First-principles data

Sr3AgSbO6 (R-3c, No. 167) was studied in r2SCAN, where its Ag-projected ⟨ω_ph⟩ equals 90 cm^-1, its Sr-projected ⟨ω_ph⟩ equals 138 cm^-1, its Sb-projected ⟨ω_ph⟩ equals 236 cm^-1 and its O-projected ⟨ω_ph⟩ equals 378 cm^-1. Within r2SCAN, MgTiRh (P4/nmm, No. 129) is found to have an unscreened plasma energy ħω_pl of 3.3 eV, a v_F,rms of 0.36 ×10⁶ m/s, an Allen–Dynes logarithmically averaged phonon energy of 23 meV, an Allen–Dynes root-mean-square phonon frequency ω_2 of 26 meV, an EPC constant λ × second moment of the phonon energy ⟨ω²⟩ of 190 meV² and a phonon energy at which the cumulative electron-phonon coupling λ(ω) reaches half its total of 27 meV.